First-principles data

* SnGeSe2 (space group Pmc2_1): rev-vdW-DF2 theoretical smallest direct gap 0.878 eV
* Ga5As4Sb (space group Cm), (010)-oriented surface, 6.1-Å-thick slab: DFT-PBEsol electron affinity 4.83 eV